Task: estimate the DFT (r2SCAN) result for Sr2ZnBi2 [Ibam] (+1.2% uniaxial strain along [001]).
Answer: lattice constant a 7.020 angstrom, b-axis length 13.83 angstrom, c-axis length 7.002 angstrom, density 6.434 g/cm³, average nearest-neighbor distance 3.012 angstrom and shortest Bi–X distance (X in the first shell) 2.834 angstrom